{"formula": "oxygen-vacancy–chlorine complex near the interface of o-HfO₂(100) grown on a-SiO₂", "case": "0.3 Å deep in the o-phase HfO₂, relative to interface 1", "xc": "HSE", "remark": "one site in one model; a metastable level; the passivant doesn't stay bonded at the defect; includes a wider rearrangement of the stack; its depth differs with its charge; this method missed its lab check", "Et − EV (+3/+2, o-HfO₂) [eV]": 2.37}